Calculated properties

Formula	Case	Functional	Remark	Electronic energy of the quartet relative to the doublet [eV]
gaseous Ru(dmbd)⁻	doublet, anion of: (2,3-dimethylbutadiene)ruthenium	r2SCAN-D4//ωB97X-D3(BJ)	-	0.28
gaseous RuCl2(NH2)	name: amidodichlororuthenium	r2SCAN-D4//ωB97X-D3(BJ)	-	-0.01
gaseous RhOCl2	name: dichlorooxorhodium	r2SCAN-D4//ωB97X-D3(BJ)	-	0.46
gaseous FeI2(CO)3⁺	doublet, rearranged, cation of: tricarbonyldiiodoiron	r2SCAN-D4//ωB97X-D3(BJ)	the quartet is spin-contaminated, so the true gap may differ much; a ground state's spin is unsure; lacks the spin-orbit correction	0.59